Computed values

According to DFT (r2SCAN), VS$_2$ (space group I-4m2) has an incompressibility of 49 GPa. According to r2SCAN+U, FeCr$_3$O$_6$ (space group R3) has a density ρ of 5.19 g cm⁻³ and an E$_{compound}$ − E$_{competing}$ phases of 10 meV per atom. According to hybrid DFT (HSE06), Hf2ZrN4 (space group Cmcm) (temperature: 300) has a HSE06 κ$_{ph}$(300 K) along the crystallographic c axis from the Peierls–Boltzmann equation of 7.79 W/(m K). According to DFT (r2SCAN), Hf2NbCu (space group P4/mmm) has a ΔH$_f$ of -0.01 eV atom⁻¹. According to r2SCAN+U, CaCu$_7$O$_8$ (space group P4$_2$/m) has a maximum on-site magnetic moment of 0.67 μB, a J$_s$ of 0.07 T and an energy advantage of parallel spin alignment over the best alternative arrangement of -53 meV per magnetic atom. At the DFT (r2SCAN) level, Nb$_4$SiSb$_2$ (space group I4/mcm) shows a ΔH$_f$ of -0.53 eV atom⁻¹. According to r2SCAN+rVV10, the (310) surface plane of CuBe$_3$AlTe$_5$ (space group P1) has a surface formation energy of 0.57 J m⁻². According to DFT (r2SCAN), KSbTe2 (space group Fd-3m) has a ΔH$_f$ of -0.59 eV atom⁻¹. According to DFT (r2SCAN), Ti$_7$N (space group R-3) has an atomic volume of 15.7 A^3/atom. At the Boltzmann equation in PET-MAD, on a structure that the potential relaxed and DFT didn't level, CsLuO2 (space group P21/c) (temperature: 300) shows an average κ$_L$ at room temperature (MLIP, BTE) of 2.04 W/(m K), a maximum directional lattice thermal conductivity κ$_{lat}$ at room temperature (BTE with MLIP force constants) of 3.23 W/(m K), a Boltzmann-transport lattice thermal conductivity κ$_l$ along the poorest-conducting direction at room temperature from a machine-learned force field of 1.30 W/(m K), a lattice thermal conductivity anisotropy ratio κ$_{max}$/κ$_{min}$ at room temperature (BTE, machine-learned potential) of 2.48, an average isotopically pure lattice thermal conductivity at room temperature (BTE, machine-learning potential) of 2.04 W/(m K) and an avg. phonon linewidth/frequency (300 K, BTE, ML potential) of 3.10 %. At the DFT (r2SCAN) level, MgBe$_2$O$_3$ (space group Pnma) shows a BTE-calculated LTC along the a axis at room temperature using r2SCAN of 31.53 W/(m K), a lattice thermal conductivity along the b axis at room temperature (BTE, r2SCAN) of 34.46 W/(m K), a κ$_{ph}$ ∥ c (300 K, BTE, r2SCAN) of 35.46 W/(m K), a phonon mean free path at which the normalized cumulative κ$_L$ reaches 0.5 (BTE with r2SCAN, T = 300 K) of 112.8 nm, an isotope-pure κ$_{ph}$ at room temperature, averaged over directions (BTE, r2SCAN) of 34.86 W/(m K) and a four-phonon contribution to the total scattering rate of heat-carrying phonons at room temperature (BTE, r2SCAN) of 2.4 %. According to hybrid DFT (HSE06), BiAsSe$_2$S (space group R3m) has a calculated smallest direct band-gap energy E$_g$,dir of 0.57 eV. According to r2SCAN+U, the (001) surface of KCoMn2O6 (space group Cmcm) (another cut) (remark: may be polar) has a surface formation energy of 1.03 J m⁻². At the isotropic Eliashberg theory in r2SCAN level, Er$_2$Ni$_2$Si$_3$ (space group Cmcm) shows an isotropic Eliashberg T$_c$ of 0.1 K. According to full matrix elements in PBEsol, on HSE06's bands, WTeSe (space group P6$_3$mc) (carriers: holes) has a hole mobility calculated with full matrix elements of 330 cm²/(V s). At the the bands' velocities (r2SCAN, with PBEsol's spin-orbit correction) level, TaPt2 (space group Immm) (spin-orbit: if heavy) shows an unscreened plasma frequency ω$_p$ from the r²SCAN functional of 5.85 eV.